DFT results

Calculations on Li2H4O2BrI (space group Pmm2, orthorhombic) (+1% uniaxial strain along [001]) with DFT (LDA) yield a static dielectric constant of 11.2.
Calculations on CsRbNa2S2 (space group P4mm, tetragonal) with DFT (r2SCAN) yield a CBM effective mass of 0.30 m₀.
Calculations on LuGaCO (space group R-3m, rhombohedral) with DFT-PBEsol yield a formation energy from the elements of -1.40 eV per atom.
With hybrid DFT (HSE06), we obtain for Ti3Pd5 (space group P4/mmm, tetragonal) (+1.6% biaxial strain in the (110) plane) a mean atomic volume of 15.6 A^3/atom.
Calculations on La2GaTe (space group P4/mmm, tetragonal) with HISS yield a mean density of states in a window of roughly ±0.2 eV centred on EF of 0.716 states/eV per atom, an average electron speed at the Fermi level of 3.670 10⁵ m/s, an elastic modulus C11 of 68.44 GPa, an elastic modulus C12 of 80.15 GPa, an elastic modulus C13 of 14.25 GPa and an elastic modulus C33 of 135.8 GPa.
With PET-OMat-S (machine-learned potential), we obtain for Ge3SnTe4 (space group I-42m) (on the lattice of Cd3SnTe4) a lowest q = 0 optical phonon frequency ν_opt (minus sign if imaginary) of -50.84 cm-1.
With hybrid DFT (HSE06), we obtain for In2Ga4AsN3Sb2 (space group P1, triclinic) a mean density of states in a window of roughly ±0.4 eV centred on EF of 0.053 states/eV per atom.
With r2SCAN+rVV10, we obtain for MoCl6 (space group R-3, rhombohedral) (at 8 GPa) a lowest q = 0 optical phonon frequency ν_opt (minus sign if imaginary) of 120.0 cm-1.